Simulation summary

Within HSE06-D3(BJ)//r2SCAN+rVV10, the etch step (*O)2SiF2 + HCl(g) + H2O(g) → (*O)SiClF2 + *OH + H2O(g) (HCl breaking the Si-O back bond, with H2O as the proton's relay) on hydroxylated α-quartz SiO<sub>2</sub>(0001) (9.7 geminal silanols/nm²) (1.44 nm² cell) is found to have a calculated gap of the thin slab with its surface states (before the step) of 7.41 eV, a highest occupied level of the slab (before the step, relative to vacuum) of -9.10 eV, a lowest unoccupied level of the slab (before the step, relative to vacuum) of -1.69 eV, a calculated gap of the thin slab with its surface states (after the step, with any gaseous product gone) of 7.43 eV, a highest occupied level of the slab (after the step, with any gaseous product gone, relative to vacuum) of -9.09 eV and a lowest unoccupied level of the slab (after the step, with any gaseous product gone, relative to vacuum) of -1.65 eV.